According to r2SCAN+rVV10, amorphous Ge33S31Te29Se7 (remark: a learned potential made the glass; this method failed its lab check; its conductivities tend to be low) has an AF thermal conductivity at 600 K of 0.148 W/(m K). According to r2SCAN+rVV10, amorphous Ge30Sb21S49 (remark: a learned potential made the glass; this method failed its lab check; its conductivities tend to be low) has an AF thermal conductivity at 600 K of 0.198 W/(m K). At the r2SCAN+rVV10 level, amorphous Al0.46Ba0.2Mg0.19Si0.15O1.073N0.204 (remark: a learned potential made the glass; this method failed its lab check; its conductivities tend to be low) shows an AF thermal conductivity at 100 K of 0.370 W/(m K), an AF thermal conductivity at 150 K of 0.544 W/(m K), an AF thermal conductivity at 200 K of 0.668 W/(m K), an AF thermal conductivity at 250 K of 0.756 W/(m K), an AF thermal conductivity at 400 K of 0.900 W/(m K) and an AF thermal conductivity at 500 K of 0.946 W/(m K). At the r2SCAN+rVV10 level, amorphous 44.4La2O3–42.1TiO2–6Al2O3–7.5HfO2 (mol%) (remark: a learned potential made the glass; this method failed its lab check; its conductivities tend to be low) shows an AF thermal conductivity at 100 K of 0.406 W/(m K), an AF thermal conductivity at 150 K of 0.549 W/(m K), an AF thermal conductivity at 200 K of 0.650 W/(m K), an AF thermal conductivity at 250 K of 0.720 W/(m K), an AF thermal conductivity at 400 K of 0.828 W/(m K) and an AF thermal conductivity at 500 K of 0.860 W/(m K). According to r2SCAN+rVV10, amorphous C63Si32H5 (2.841 g/cm3) (remark: a learned potential made the glass; this method failed its lab check; its conductivities tend to be low) has an AF thermal conductivity at 100 K of 0.479 W/(m K), an AF thermal conductivity at 150 K of 0.780 W/(m K), an AF thermal conductivity at 200 K of 1.00 W/(m K), an AF thermal conductivity at 250 K of 1.16 W/(m K), an AF thermal conductivity at 400 K of 1.41 W/(m K) and an AF thermal conductivity at 500 K of 1.49 W/(m K). At the r2SCAN+rVV10 level, amorphous 37.3In2O3–41.8SnO2–11.9Al2O3–9ZnO (mol%) (remark: a learned potential made the glass; this method failed its lab check; its conductivities tend to be low) shows an AF thermal conductivity at 600 K of 0.885 W/(m K). According to r2SCAN+rVV10, amorphous 42.7La2O3–16.2Ta2O5–29.1HfO2–12Bi2O3 (mol%) (remark: a learned potential made the glass; this method failed its lab check; its conductivities tend to be low) has an AF thermal conductivity at 100 K of 0.375 W/(m K), an AF thermal conductivity at 150 K of 0.498 W/(m K), an AF thermal conductivity at 200 K of 0.585 W/(m K), an AF thermal conductivity at 250 K of 0.645 W/(m K), an AF thermal conductivity at 400 K of 0.736 W/(m K) and an AF thermal conductivity at 500 K of 0.763 W/(m K). At the r2SCAN+rVV10 level, amorphous Hf0.6Al0.4O0.881N0.612 (remark: a learned potential made the glass; this method failed its lab check; its conductivities tend to be low) shows an AF thermal conductivity at 100 K of 0.349 W/(m K), an AF thermal conductivity at 150 K of 0.496 W/(m K), an AF thermal conductivity at 200 K of 0.616 W/(m K), an AF thermal conductivity at 250 K of 0.709 W/(m K), an AF thermal conductivity at 400 K of 0.870 W/(m K) and an AF thermal conductivity at 500 K of 0.923 W/(m K). At the r2SCAN+rVV10 level, amorphous Ge41Te59 (remark: a learned potential made the glass; this method failed its lab check; its conductivities tend to be low) shows an AF thermal conductivity at 100 K of 0.149 W/(m K), an AF thermal conductivity at 150 K of 0.155 W/(m K), an AF thermal conductivity at 200 K of 0.158 W/(m K), an AF thermal conductivity at 250 K of 0.159 W/(m K), an AF thermal conductivity at 400 K of 0.160 W/(m K) and an AF thermal conductivity at 500 K of 0.161 W/(m K). At the r2SCAN+rVV10 level, amorphous Ge35As30Se35 (remark: a learned potential made the glass; this method failed its lab check; its conductivities tend to be low) shows an AF thermal conductivity at 100 K of 0.164 W/(m K), an AF thermal conductivity at 150 K of 0.176 W/(m K), an AF thermal conductivity at 200 K of 0.181 W/(m K), an AF thermal conductivity at 250 K of 0.184 W/(m K), an AF thermal conductivity at 400 K of 0.187 W/(m K) and an AF thermal conductivity at 500 K of 0.188 W/(m K). At the r2SCAN+rVV10 level, amorphous As30Se70 (remark: a learned potential made the glass; this method failed its lab check; its conductivities tend to be low) shows an AF thermal conductivity at 100 K of 0.128 W/(m K), an AF thermal conductivity at 150 K of 0.136 W/(m K), an AF thermal conductivity at 200 K of 0.139 W/(m K), an AF thermal conductivity at 250 K of 0.141 W/(m K), an AF thermal conductivity at 400 K of 0.143 W/(m K) and an AF thermal conductivity at 500 K of 0.143 W/(m K). At the r2SCAN+rVV10 level, amorphous Hf0.52Si0.48O0.8N0.8 (remark: a learned potential made the glass; this method failed its lab check; its conductivities tend to be low) shows an AF thermal conductivity at 600 K of 0.898 W/(m K). According to r2SCAN+rVV10, amorphous Zr67Ta33 oxide (remark: a learned potential made the glass; this method failed its lab check; its conductivities tend to be low) has an AF thermal conductivity at 100 K of 0.438 W/(m K), an AF thermal conductivity at 150 K of 0.619 W/(m K), an AF thermal conductivity at 200 K of 0.752 W/(m K), an AF thermal conductivity at 250 K of 0.848 W/(m K), an AF thermal conductivity at 400 K of 1.00 W/(m K) and an AF thermal conductivity at 500 K of 1.05 W/(m K). At the r2SCAN+rVV10 level, amorphous Ge28Se55Te17 (remark: a learned potential made the glass; this method failed its lab check; its conductivities tend to be low) shows an AF thermal conductivity at 100 K of 0.125 W/(m K), an AF thermal conductivity at 150 K of 0.132 W/(m K), an AF thermal conductivity at 200 K of 0.136 W/(m K), an AF thermal conductivity at 250 K of 0.138 W/(m K), an AF thermal conductivity at 400 K of 0.140 W/(m K) and an AF thermal conductivity at 500 K of 0.140 W/(m K). At the r2SCAN+rVV10 level, amorphous Al61Ba39 oxynitride with 17% N (remark: a learned potential made the glass; this method failed its lab check; its conductivities tend to be low) shows an AF thermal conductivity at 600 K of 0.773 W/(m K). At the r2SCAN+rVV10 level, amorphous Sn62Ga20Hf10Si8 oxide (remark: a learned potential made the glass; this method failed its lab check; its conductivities tend to be low) shows an AF thermal conductivity at 100 K of 0.404 W/(m K), an AF thermal conductivity at 150 K of 0.542 W/(m K), an AF thermal conductivity at 200 K of 0.638 W/(m K), an AF thermal conductivity at 250 K of 0.706 W/(m K), an AF thermal conductivity at 400 K of 0.814 W/(m K) and an AF thermal conductivity at 500 K of 0.847 W/(m K). At the r2SCAN+rVV10 level, amorphous N55Si45 (2.805 g/cm3) (remark: a learned potential made the glass; this method failed its lab check; its conductivities tend to be low) shows an AF thermal conductivity at 100 K of 0.520 W/(m K), an AF thermal conductivity at 150 K of 0.844 W/(m K), an AF thermal conductivity at 200 K of 1.09 W/(m K), an AF thermal conductivity at 250 K of 1.28 W/(m K), an AF thermal conductivity at 400 K of 1.59 W/(m K) and an AF thermal conductivity at 500 K of 1.70 W/(m K). At the r2SCAN+rVV10 level, amorphous Si50H27N13B10 (1.971 g/cm3) (remark: a learned potential made the glass; this method failed its lab check; its conductivities tend to be low) shows an AF thermal conductivity at 100 K of 0.322 W/(m K), an AF thermal conductivity at 150 K of 0.425 W/(m K), an AF thermal conductivity at 200 K of 0.488 W/(m K), an AF thermal conductivity at 250 K of 0.527 W/(m K), an AF thermal conductivity at 400 K of 0.582 W/(m K) and an AF thermal conductivity at 500 K of 0.598 W/(m K). According to r2SCAN+rVV10, amorphous In92W8 oxide (remark: a learned potential made the glass; this method failed its lab check; its conductivities tend to be low) has an AF thermal conductivity at 100 K of 0.441 W/(m K), an AF thermal conductivity at 150 K of 0.579 W/(m K), an AF thermal conductivity at 200 K of 0.673 W/(m K), an AF thermal conductivity at 250 K of 0.737 W/(m K), an AF thermal conductivity at 400 K of 0.835 W/(m K) and an AF thermal conductivity at 500 K of 0.863 W/(m K). According to r2SCAN+rVV10, amorphous 51TiO2–49TeO2 (mol%) (remark: a learned potential made the glass; this method failed its lab check; its conductivities tend to be low) has an AF thermal conductivity at 600 K of 0.849 W/(m K). According to r2SCAN+rVV10, amorphous Si53Mg47 oxynitride with 41% N (remark: a learned potential made the glass; this method failed its lab check; its conductivities tend to be low) has an AF thermal conductivity at 100 K of 0.515 W/(m K), an AF thermal conductivity at 150 K of 0.780 W/(m K), an AF thermal conductivity at 200 K of 0.968 W/(m K), an AF thermal conductivity at 250 K of 1.10 W/(m K), an AF thermal conductivity at 400 K of 1.32 W/(m K) and an AF thermal conductivity at 500 K of 1.39 W/(m K). At the r2SCAN+rVV10 level, amorphous Hf0.5Lu0.38Al0.12O0.7N0.7 (remark: a learned potential made the glass; this method failed its lab check; its conductivities tend to be low) shows an AF thermal conductivity at 600 K of 0.830 W/(m K). According to r2SCAN+rVV10, amorphous Ge22Si14Se52Te12 (remark: a learned potential made the glass; this method failed its lab check; its conductivities tend to be low) has an AF thermal conductivity at 600 K of 0.144 W/(m K). According to r2SCAN+rVV10, amorphous Ge30Sb16Te48Se6 (remark: a learned potential made the glass; this method failed its lab check; its conductivities tend to be low) has an AF thermal conductivity at 100 K of 0.145 W/(m K), an AF thermal conductivity at 150 K of 0.152 W/(m K), an AF thermal conductivity at 200 K of 0.154 W/(m K), an AF thermal conductivity at 250 K of 0.155 W/(m K), an AF thermal conductivity at 400 K of 0.157 W/(m K) and an AF thermal conductivity at 500 K of 0.157 W/(m K). At the r2SCAN+rVV10 level, amorphous Ge34Se66 (remark: a learned potential made the glass; this method failed its lab check; its conductivities tend to be low) shows an AF thermal conductivity at 600 K of 0.164 W/(m K). At the r2SCAN+rVV10 level, amorphous 52HfO2–19SrO–18SiO2–11ZrO2 (mol%) (remark: a learned potential made the glass; this method failed its lab check; its conductivities tend to be low) shows an AF thermal conductivity at 100 K of 0.359 W/(m K), an AF thermal conductivity at 150 K of 0.476 W/(m K), an AF thermal conductivity at 200 K of 0.561 W/(m K), an AF thermal conductivity at 250 K of 0.622 W/(m K), an AF thermal conductivity at 400 K of 0.721 W/(m K) and an AF thermal conductivity at 500 K of 0.752 W/(m K). According to r2SCAN+rVV10, amorphous Ge26Te67Se7 (remark: a learned potential made the glass; this method failed its lab check; its conductivities tend to be low) has an AF thermal conductivity at 600 K of 0.128 W/(m K). According to r2SCAN+rVV10, amorphous Si0.78Zr0.22O0.706N0.863 (remark: a learned potential made the glass; this method failed its lab check; its conductivities tend to be low) has an AF thermal conductivity at 600 K of 1.15 W/(m K). At the r2SCAN+rVV10 level, amorphous 40In2O3–26.7Ga2O3–33.3SnO2 (mol%) (remark: a learned potential made the glass; this method failed its lab check; its conductivities tend to be low) shows an AF thermal conductivity at 600 K of 0.903 W/(m K). According to r2SCAN+rVV10, amorphous B68H27N5 (1.439 g/cm3) (remark: a learned potential made the glass; this method failed its lab check; its conductivities tend to be low) has an AF thermal conductivity at 100 K of 0.222 W/(m K), an AF thermal conductivity at 150 K of 0.328 W/(m K), an AF thermal conductivity at 200 K of 0.421 W/(m K), an AF thermal conductivity at 250 K of 0.499 W/(m K), an AF thermal conductivity at 400 K of 0.651 W/(m K) and an AF thermal conductivity at 500 K of 0.706 W/(m K). At the r2SCAN+rVV10 level, amorphous 68.9SiO2–9.3Al2O3–10.9CaO–10.9GeO2 (mol%) (remark: a learned potential made the glass; this method failed its lab check; its conductivities tend to be low) shows an AF thermal conductivity at 600 K of 0.987 W/(m K). According to r2SCAN+rVV10, amorphous As39Ge26S35 (remark: a learned potential made the glass; this method failed its lab check; its conductivities tend to be low) has an AF thermal conductivity at 100 K of 0.170 W/(m K), an AF thermal conductivity at 150 K of 0.186 W/(m K), an AF thermal conductivity at 200 K of 0.193 W/(m K), an AF thermal conductivity at 250 K of 0.197 W/(m K), an AF thermal conductivity at 400 K of 0.202 W/(m K) and an AF thermal conductivity at 500 K of 0.203 W/(m K).